DFT results

CO$_2$ (carbon dioxide) (P4$_2$/mnm), at 4 GPa; LAK; calculated electronic band gap 7.13 eV
CdPb$_6$Te$_7$ (I4/mmm); GW (G₀W₀@r2SCAN); calculated electronic band gap 0.96 eV
PdPt$_5$Ta$_4$ (P4/mmm); hybrid DFT (HSE06); calculated electronic band gap 0.00 eV
Ti4Mn3Ru (Pmmm), -0.8% biaxial strain in the (001) plane; DFT (PBEsol); calculated electronic band gap 0.00 eV
O$_6$Pt$_3$Re (Cmmm); hybrid DFT (HSE06); calculated electronic band gap 0.00 eV
C$_{14}$H$_{14}$N$_4$S$_6$ (P$\bar{1}$); PBEsol+D3(BJ); calculated electronic band gap 0.26 eV
SiSn$_2$Ti$_3$Zr$_3$ (P$\bar{6}$2m); hybrid DFT (HSE06); calculated electronic band gap 0.00 eV
AlInBi4Se8 (P2/m), +2% uniaxial strain along [100]; LAK; calculated electronic band gap 0.00 eV